At the LAK on r2SCAN geometries level, an O atom (bonded to 1 In and 2 Ga; 3.78 Å from the defect) at interstitial H (charge -1; as H on metal; nearest metals Zn at 1.7 Å, In at 1.8 Å, Zn at 2.8 Å, In at 2.8 Å and Ga at 2.9 Å) in amorphous InGaZnO4 (remark: such values missed their lab check; a learned potential made the glass; usually not the lowest form at this charge) shows a quadrupole coupling C_Q of ¹⁷O of 4.17 MHz.